DFT results

crystal, case, method, remark, result
clean (0001) surface of ruthenium, "reaction Ru(C6H6)(chd) → C12H13Ru* + H* (by C-H scission; Ru(C6H6)(chd) = (benzene)(1,3-cyclohexadiene)ruthenium) at a full inhibitor layer of butanethiol (bound by BuSH → C4H9S* + ½ H2; 5.7 per nm²), less one molecule per cell,, in-plane cell area 1.57 nm², pressure of the gas 10 Pa", transition-state theory on optB88-vdW//r2SCAN+rVV10, not checked against measurements; an unconfirmed saddle; assumes that the H is carried off; with estimated vibrations, "log10 of the site-normalized net reaction rate in s⁻¹ at 150 °C, with competing channels neglected -10.0; log10 of the site-normalized net reaction rate in s⁻¹ at 250 °C, with competing channels neglected -8.3; log10 of the site-normalized net reaction rate in s⁻¹ at 350 °C, with competing channels neglected -7.2"
dried a-SiO2 substrate with strained Si exposed at the surface and free OH at 1.4 groups/nm², "reaction [C6H5N]H* + MoCl5 → [C6H5N]MoCl4* + HCl at a full inhibitor layer of aniline (bound by aniline → C6H6N* + H*; 1.4 per nm²), less one molecule per cell,, in-plane cell area 1.45 nm², pressure of the gas 10 Pa", transition-state theory on rev-vdW-DF2//r2SCAN+rVV10, not checked against measurements; one patch of a glass that a learned potential made; the slab has a lower form; with estimated vibrations, "log10 of the site-normalized net reaction rate in s⁻¹ at 250 °C, with competing channels neglected -11.1; log10 of the site-normalized net reaction rate in s⁻¹ at 400 °C, with competing channels neglected -8.7; log10 of the site-normalized net reaction rate in s⁻¹ at 550 °C, with competing channels neglected -7.2"
clean (110) surface of molybdenum, "reaction GaMe3 → GaMe2* + Me* (GaMe3 = trimethylgallium) at a full inhibitor layer of aniline (bound by aniline → C6H6N* + ½ H2; 2.6 per nm²), less one molecule per cell,, in-plane cell area 1.54 nm², pressure of the gas 10 Pa", transition-state theory on r2SCAN+rVV10, "not checked against measurements; from a constrained structure, not a true saddle; the product can fall back, so it assumes a further step that takes 1 s; with estimated vibrations", "log10 of the site-normalized net reaction rate in s⁻¹ at 150 °C, with competing channels neglected 4.3; log10 of the site-normalized net reaction rate in s⁻¹ at 250 °C, with competing channels neglected 4.0; log10 of the site-normalized net reaction rate in s⁻¹ at 350 °C, with competing channels neglected 3.4"
wurtzite CoO(0001) with 5.7 bridging OH per nm² (a model of native cobalt oxide), "reaction HfCl4 → HfCl3* + Cl* at a full inhibitor layer of acetic acid (bound by AcOH + OH* → C2H3O2* + H2O; 5.7 per nm²), in-plane cell area 1.40 nm², pressure of the gas 10 Pa", transition-state theory on r2SCAN+rVV10, "not checked against measurements; an unconfirmed saddle; in the adsorbed product the ligand only bridges to the surface; the product can fall back, so it assumes a further step that takes 1 s; with estimated vibrations", "log10 of the site-normalized net reaction rate in s⁻¹ at 150 °C, with competing channels neglected -14.2; log10 of the site-normalized net reaction rate in s⁻¹ at 250 °C, with competing channels neglected -14.0; log10 of the site-normalized net reaction rate in s⁻¹ at 350 °C, with competing channels neglected -13.8"
a-Al2O3 slab with 7.2 surface OH per nm², "reaction MoOF4 → MoOF3* + F* at a full inhibitor layer of acetic acid (bound by AcOH + OH* → C2H3O2* + H2O; 5.4 per nm²), less one molecule per cell,, in-plane cell area 1.11 nm², pressure of the gas 10 Pa", transition-state theory on rev-vdW-DF2//r2SCAN+rVV10, "not checked against measurements; one patch of a glass that a learned potential made; the product can fall back, so it assumes a further step that takes 1 s; the reference layer relaxed to a lower form; the slab has a lower form; with estimated vibrations", "log10 of the site-normalized net reaction rate in s⁻¹ at 250 °C, with competing channels neglected -16.9; log10 of the site-normalized net reaction rate in s⁻¹ at 400 °C, with competing channels neglected -16.3; log10 of the site-normalized net reaction rate in s⁻¹ at 550 °C, with competing channels neglected -15.9"
a-HfO2 slab with 6.7 surface OH per nm², "reaction C2H3O2* + H2 → AcOH + H* at a full inhibitor layer of acetic acid (bound by AcOH + OH* → C2H3O2* + H2O; 6.7 per nm²), in-plane cell area 1.19 nm², pressure of the gas 10 Pa", transition-state theory on ωB97M-V//r2SCAN+rVV10, "r2SCAN+rVV10 missed its lab check on layers' densities and losses; an approximate top, which may be no true saddle; an unconfirmed saddle; one patch of a glass that a learned potential made; the loss may only thin the layer; with estimated vibrations", "log10 of the site-normalized net reaction rate in s⁻¹ at 150 °C, with competing channels neglected -23.6; log10 of the site-normalized net reaction rate in s⁻¹ at 250 °C, with competing channels neglected -17.7; log10 of the site-normalized net reaction rate in s⁻¹ at 350 °C, with competing channels neglected -13.9; log10 of the site-normalized net reaction rate in s⁻¹ at 450 °C, with competing channels neglected -11.3"
pristine TiN(100), "reaction HBpin → C6H12BO2* + H* (by C-H scission, on the surface's metal atoms; HBpin = pinacolborane), in-plane cell area 1.16 nm², pressure of the gas 10 Pa", transition-state theory on rev-vdW-DF2//r2SCAN+rVV10, this method missed its lab check on sticking probabilities; assumes that the H is carried off; with estimated vibrations, "log10 of the site-normalized net reaction rate in s⁻¹ at 150 °C, with competing channels neglected -10.9; log10 of the site-normalized net reaction rate in s⁻¹ at 250 °C, with competing channels neglected -7.3; log10 of the site-normalized net reaction rate in s⁻¹ at 350 °C, with competing channels neglected -6.4; log10 of the site-normalized net reaction rate in s⁻¹ at 450 °C, with competing channels neglected -5.7"
a-Si3N4 with 4.3 NH2/nm² and 4.3 NH/nm², "reaction Ru(chd)(CO)3 → RuC9H8O3(NH2)* (in which the surface's Si-N bond parts, with what it took from the surface in brackets; Ru(chd)(CO)3 = tricarbonyl(1,3-cyclohexadiene)ruthenium), in-plane cell area 1.16 nm², pressure of the gas 10 Pa", transition-state theory on rev-vdW-DF2//r2SCAN+rVV10, "this method missed its lab check on sticking probabilities; its edge-sharing tetrahedra may be unusually reactive; one patch of a glass that a learned potential made; the product can fall back, so it assumes a further step that takes 1 s; the slab has a lower form; with estimated vibrations", "log10 of the site-normalized net reaction rate in s⁻¹ at 150 °C, with competing channels neglected -15.1; log10 of the site-normalized net reaction rate in s⁻¹ at 250 °C, with competing channels neglected -12.9; log10 of the site-normalized net reaction rate in s⁻¹ at 350 °C, with competing channels neglected -12.8; log10 of the site-normalized net reaction rate in s⁻¹ at 450 °C, with competing channels neglected -13.2"
clean (111) surface of copper, "reaction [C6H6N]* + HfCpCl3 → Cl* + [C6H6N]Hf(C5H5)Cl2 (HfCpCl3 = trichloro(cyclopentadienyl)hafnium) at a full inhibitor layer of aniline (bound by aniline → C6H6N* + ½ H2; 5.4 per nm²), less one molecule per cell,, in-plane cell area 1.48 nm², pressure of the gas 10 Pa", transition-state theory on r2SCAN+rVV10, not checked against measurements; a lower path may exist; with estimated vibrations, "log10 of the site-normalized net reaction rate in s⁻¹ at 150 °C, with competing channels neglected -26.4; log10 of the site-normalized net reaction rate in s⁻¹ at 250 °C, with competing channels neglected -21.6; log10 of the site-normalized net reaction rate in s⁻¹ at 350 °C, with competing channels neglected -18.3"
clean (0001) surface of cobalt, "reaction SiMe3(NMe2) → C5H14NSi* + H* (by C-H scission; SiMe3(NMe2) = (dimethylamino)trimethylsilane), in-plane cell area 0.84 nm², pressure of the gas 10 Pa", transition-state theory on optB88-vdW//r2SCAN+rVV10, r2SCAN+rVV10 missed its lab check on sticking probabilities; assumes that the H is carried off, "log10 of the site-normalized net reaction rate in s⁻¹ at 150 °C, with competing channels neglected 4.2; log10 of the site-normalized net reaction rate in s⁻¹ at 250 °C, with competing channels neglected 3.6; log10 of the site-normalized net reaction rate in s⁻¹ at 350 °C, with competing channels neglected 3.0; log10 of the site-normalized net reaction rate in s⁻¹ at 450 °C, with competing channels neglected 2.6"
H/Si(100)-(2×1) at one H per dimer atom, "reaction Si-H* + TiBr4 → Si-TiBr3* + HBr, in-plane cell area 1.18 nm², pressure of the gas 10 Pa", transition-state theory on rev-vdW-DF2//r2SCAN+rVV10, this method missed its lab check on sticking probabilities; with estimated vibrations, "log10 of the site-normalized net reaction rate in s⁻¹ at 150 °C, with competing channels neglected -15.6; log10 of the site-normalized net reaction rate in s⁻¹ at 250 °C, with competing channels neglected -12.8; log10 of the site-normalized net reaction rate in s⁻¹ at 350 °C, with competing channels neglected -10.8; log10 of the site-normalized net reaction rate in s⁻¹ at 450 °C, with competing channels neglected -9.4"
clean (110) surface of tungsten, "reaction MoCl5 → MoCl4* + Cl* at a full inhibitor layer of 2,2,6,6-tetramethyl-3,5-heptanedione (enol) (bound by Hthd → C11H19O2* + ½ H2; 1.3 per nm²), in-plane cell area 1.48 nm², pressure of the gas 10 Pa", transition-state theory on rev-vdW-DF2//r2SCAN+rVV10, "not checked against measurements; from a constrained structure, not a true saddle; other bonds change too; with estimated vibrations", "log10 of the site-normalized net reaction rate in s⁻¹ at 250 °C, with competing channels neglected 4.1; log10 of the site-normalized net reaction rate in s⁻¹ at 400 °C, with competing channels neglected 4.1; log10 of the site-normalized net reaction rate in s⁻¹ at 550 °C, with competing channels neglected 4.0"
amorphous Ta2O5 with 4.7 OH per nm², "reaction O-H* + Hf(NMe2)4 → O-Hf(NMe2)3* + HNMe2 (Hf(NMe2)4 = tetrakis(dimethylamido)hafnium) at a full inhibitor layer of (dimethylamino)trimethylsilane (bound by SiMe3(NMe2) + H* → SiC3H9* + C2H7N; 3.9 per nm²), less one molecule per cell,, 1.27 nm² cell, gas at 10 Pa", transition-state theory on HSE06-D3(BJ)//r2SCAN+rVV10, not checked against measurements; an unconfirmed saddle; one patch of a glass that a learned potential made; the slab has a lower form; with estimated vibrations, "log10 of the site-normalized net reaction rate in s⁻¹ at 150 °C, with competing channels neglected -3.4; log10 of the site-normalized net reaction rate in s⁻¹ at 250 °C, with competing channels neglected -3.8; log10 of the site-normalized net reaction rate in s⁻¹ at 350 °C, with competing channels neglected -4.1"
"hydroxylated m-ZrO2(-111), bridging OH coverage 4.5 nm⁻²", "reaction O-H* + Ru(tmm)(CO)3 → O-Ru(CO)3(tmm·H)* (Ru(tmm)(CO)3 = tricarbonyl(trimethylenemethane)ruthenium) at a full inhibitor layer of acetic acid (bound by AcOH + OH* → C2H3O2* + H2O; 4.5 per nm²), less one molecule per cell,, in-plane cell area 1.33 nm², pressure of the gas 10 Pa", transition-state theory on ωB97M-V//r2SCAN+rVV10, "not checked against measurements; the product can fall back, so it assumes a further step that takes 1 s; with estimated vibrations", "log10 of the site-normalized net reaction rate in s⁻¹ at 150 °C, with competing channels neglected -14.1; log10 of the site-normalized net reaction rate in s⁻¹ at 250 °C, with competing channels neglected -13.6; log10 of the site-normalized net reaction rate in s⁻¹ at 350 °C, with competing channels neglected -13.6"
Cu2O(100) with 5.6 bridging OH/nm² (model of native copper oxide), "reaction O-H* + HfCl4 → O-HfCl3* + HCl at a full inhibitor layer of butylphosphonic acid (bound by BuPO3H2 + OH* → PC4H10O3* + H2O; 5.6 per nm²), less one molecule per cell,, in-plane cell area 1.43 nm², pressure of the gas 10 Pa", transition-state theory on rev-vdW-DF2//r2SCAN+rVV10, "not checked against measurements; from a constrained structure, not a true saddle; the reference layer relaxed to a lower form; the true top may be higher; with estimated vibrations", "log10 of the site-normalized net reaction rate in s⁻¹ at 150 °C, with competing channels neglected -13.9; log10 of the site-normalized net reaction rate in s⁻¹ at 250 °C, with competing channels neglected -11.3; log10 of the site-normalized net reaction rate in s⁻¹ at 350 °C, with competing channels neglected -9.5"
clean (111) surface of platinum, "reaction Ru(tmm)(CO)3 → C7H5O3Ru* + H* (by C-H scission; Ru(tmm)(CO)3 = tricarbonyl(trimethylenemethane)ruthenium) at a full inhibitor layer of aniline (bound by aniline → aniline*; 1.8 per nm²), in-plane cell area 1.67 nm², pressure of the gas 10 Pa", transition-state theory on optB88-vdW//r2SCAN+rVV10, "not checked against measurements; from a constrained structure, not a true saddle; no path to this product was searched; the inhibitors move aside, over an unknown barrier; the top may be a constrained point on the way into the layer; with estimated vibrations", "log10 of the site-normalized net reaction rate in s⁻¹ at 150 °C, with competing channels neglected -2.8; log10 of the site-normalized net reaction rate in s⁻¹ at 250 °C, with competing channels neglected -2.6; log10 of the site-normalized net reaction rate in s⁻¹ at 350 °C, with competing channels neglected -2.4"